Simulation summary

Formula & Symmetry & Method & Remark & Energy of mixing from Sn4AsS2Cl and Ge4AsS2Cl in the Pm structure [meV/atom] \\
\hline
Sn$_{2}$Ge$_{2}$AsS$_{2}$Cl & Pm, monoclinic & PET-MAD-S 1.6 (machine-learned potential) & doubtful: it includes the strain energy of another functional's geometry & -0.449 \\